Calculations on BiInSe2 (R3m) (on the lattice of YInSe2) with HSE06 yield a calculated band gap of 0.6 eV.
With optPBE-vdW, we obtain for orthorhombic Li4CuAsBrCl (Imm2) a hole mass (harmonic mean over directions) of 1.043 m_e.
Calculations on cubic Sr2Ge (Fm-3m) with LDA yield a lowest optical phonon at the zone centre (negative if imaginary) of 121.1 cm⁻¹.
With HSE12+SOC, we obtain for ZrSnTe4 (P3m1) a density of states within about 0.2 eV of the Fermi level of 0.117 states/eV per atom.
With r2SCAN, we obtain for trigonal ZnHgSe2 (P3m1) (remark: without LO-TO splitting) a highest zone-center phonon frequency of 223 cm⁻¹.
With PET-OMAD-S (machine-learned potential), we obtain for hexagonal Ti2S (P63/mmc) (in the unit cell of Ti2Se) a lowest optical phonon at the zone centre (negative if imaginary) of 99.78 cm⁻¹.
Calculations on orthorhombic Ta3Ir2NiZnAl2 (Amm2) with PBEsol yield a formation energy of -0.5 eV per atom.
Calculations on Au2Al2SeS3 (Cm) with WC (remark: doubtful: it includes the strain energy of another functional's geometry) yield a formation energy of -0.6 eV per atom.
Calculations on cubic MnCo (Pm-3m) with HISS yield a density of states within about 0.2 eV of the Fermi level of 0.571 states/eV per atom, a spin polarisation near the Fermi level of -51.93 % and a largest spin moment on one atom of 4.311 μB.
With r2SCAN, we obtain for monoclinic Cu2Te2S (C2/m) (biaxial ε_∥ = -1.5%, (001) plane) (remark: without LO-TO splitting) a highest zone-center phonon frequency of 294 cm⁻¹.
Calculations on rhombohedral BaTiO3 (R3m) (+2.25% uniaxial strain along [11-20], other dimensions held) with PBEsol yield an energy relative to the unstrained cell of 4.980 meV/atom and a uniaxial stress, positive in tension of 5.386 GPa.
Calculations on rhombohedral CdAl4Sb4S (R3m) with WC yield a volume of 29 Å³ per atom.